ZrHfSi2 in P21/m
functional: PET-OMat-S (machine-learned potential)
arithmetic mean of the Voigt and Reuss shear moduli: 88.81 GPa
Hill Young's modulus EH: 220.9 GPa

SnAsO3 in #225
functional: SevenNet-l3i5 (machine-learned potential)
enthalpy of formation: -0.88 eV per atom